DFT results

## Mn<sub>2</sub>Rh<sub>2</sub>Sb (P4/nmm, tetragonal)
r²SCAN results
magnetic moment: 1.83 μB/atom

## Hf<sub>3</sub>AsN<sub>3</sub> (P4<sub>2</sub>/mnm, tetragonal)
r²SCAN results
magnetic moment: 0.00 μB/atom

## Mg3Nb6O11 (P-3m1)
r²SCAN results
magnetic moment: 0.00 μB/atom

## NiIr3 (I4/mmm)
r²SCAN results
magnetic moment: 0.32 μB/atom

## Sr<sub>2</sub>YS<sub>3</sub> (I4/mmm, tetragonal)
r2SCAN+rVV10 results
magnetic moment: 0.00 μB/atom

## AsTe<sub>5</sub> (Cmmm, orthorhombic)
r2SCAN+rVV10 results
magnetic moment: 0.00 μB/atom

## BOF (Pca2<sub>1</sub>, orthorhombic)
r²SCAN results
magnetic moment: 0.00 μB/atom

## Sb<sub>4</sub>Te (R-3m, rhombohedral)
r2SCAN+D4 results
magnetic moment: 0.00 μB/atom